Computed values

*NH3 + *Br → *NH2 + *HBr on Mo(321) was studied in optB88-vdW//rev-vdW-DF2 (remark: not checked against measurements), where its energy of reaction with all species adsorbed separately equals 1.45 eV. Within optB88-vdW//rev-vdW-DF2, the reaction HCHO* → CH2* + O* on Si-terminated PtSi(011) (axes b < a < c) (remark: not checked against measurements; the surface itself rearranges) is found to have an energy of reaction with all species adsorbed separately of 0.14 eV. Within rev-vdW-DF2, the decomposition CH3CHCH* → CH2CHCH* + H* over MnP-structured RhSi (011), Si termination, axes b < a < c (remark: not checked against measurements) is found to have an energy of reaction with all species adsorbed separately of -0.10 eV. SiHF3* → SiF3* + H* on Rh(211) was studied in RPBE//rev-vdW-DF2 (remark: not checked against measurements), where its energy of reaction with all species adsorbed separately equals -1.13 eV. the reaction Ni(iPr-amd)2* → Ni(iPr-amd)* + iPr-amd* on Ni/Si-terminated NiSi(111) (iPr-amd: N,N'-diisopropylacetamidinate) was studied in rev-vdW-DF2 (remark: this method puts whole depositions too far uphill), where its energy of reaction with all species adsorbed separately equals -2.69 eV. Within RPBE//rev-vdW-DF2, the decomposition of adsorbed SiHBr to adsorbed SiH and adsorbed Br on the silicon-terminated (10-11) face of hexagonal MoSi2 (remark: not checked against measurements; the surface itself rearranges) is found to have an energy of reaction with all species adsorbed separately of -0.45 eV. Within r²SCAN+rVV10//rev-vdW-DF2, Al(CH3)ClF(ads) → AlClF(ads) + CH3(ads) on mixed-terminated (Al/Rh) RhAl(110) (remark: this method puts whole depositions too far uphill) is found to have an energy of reaction with all species adsorbed separately of 0.02 eV. the dissociation AlH(acac)* → AlH* + acac* on the Al/Ni-terminated NiAl(110) surface (acac: acetylacetonate) was studied in optB88-vdW//rev-vdW-DF2 (remark: this method puts whole depositions too far uphill), where its energy of reaction with all species adsorbed separately equals 1.05 eV. Within rev-vdW-DF2//r²SCAN+rVV10, the reaction O-H* + O-MoF5* → (O)2MoF4* + HF (later ligand exchange; following O-H* + MoF6 → O-MoF5* + HF; the grafted Mo is bonded to one O of the surface) on hydroxylated α-Al2O3(0001) with 15.3 bridging OH/nm² (1.37 nm² surface cell) (remark: not checked against measurements) is found to have a reaction energy to the separated products of 1.11 eV, an energy of reaction to the separated products, best of the sites examined of 0.58 eV, an energy of reaction to the adsorbed products (desorption not included) of 0.48 eV and a desorption energy of the gaseous product of 0.63 eV. Within optB88-vdW//r²SCAN+rVV10, the reaction HfCpCl3 → Hf(C5H5)Cl2* + Cl* (HfCpCl3 = trichloro(cyclopentadienyl)hafnium) at a full inhibitor layer of aniline (bound by aniline → C6H6N* + ½ H2; 2.0 per nm²), less one molecule per cell, on bare W(110) surface (1.48 nm² supercell) (remark: not checked against measurements) is found to have a ΔE_rxn (separated reactants → adsorbed products) of -2.49 eV. The reaction SbCl3(g) → SbCl2* + Cl* (dissociative adsorption) at two neighbouring rebonded atoms at a step's foot (bare Si and bare Si) on otherwise hydrogen-covered silicon (001)-(2×1) surface with SB steps in the rebonded configuration (4.73 nm² surface cell) was studied in RPBE//r²SCAN+rVV10 (remark: not checked against measurements), where its E_rxn (product vs. separated reactants) equals -1.95 eV. the reaction Ta(CH3C(CH2)(CH3)N)(N(CH3)2)3* → Ta(N(CH3)2)3* + CH3C(CH2)(CH3)N* on Al-terminated Al3Ta(110) was studied in RPBE//rev-vdW-DF2 (remark: this method puts whole depositions too far uphill), where its energy of reaction with all species adsorbed separately equals 0.43 eV.